DFT results

r2SCAN predicts that ScInF6 [R-3] has an effective electron mass m_n* in the direction of lowest mass of 0.70 m0, a largest principal value of the conduction-band effective mass tensor of 0.74 m0, an electron density-of-states effective mass of 0.71 m0, a vertical energy gap from the conduction band edge to the next band up of 1.01 eV, a minimum CB to CB+1 separation ΔE_min around the CBM of 0.90 eV and a splitting between the spin-up and spin-down conduction band minima of 0.00 eV.